First-principles data

Mg on the Hf site adjacent to W on the Hf site in m-hafnium oxide (charge 0, atom: W with 7 O at 1.82 to 2.22 Å, part of the defect) was studied in PBEsol ΔSCF on r2SCAN geometries (remark: such values missed their lab check, which had only other elements), where its W 4f core-level shift with respect to W_Hf in the +2 charge state equals -0.54 eV.